Q: What does HSE06 hybrid DFT give for a Sn(Hf)-W(Hf) pair in baddeleyite-type HfO2 (charge +1, spin 1/2, about C1 symmetry, nucleus: Hf with 7 O at 2.04 to 2.29 Å, 3.42 Å from the atom with the most spin)?
A: The Voronoi atomic spin population ρ is 0.005 electrons and the atomic d spin population ρd (PAW sphere) is 0.004 electrons.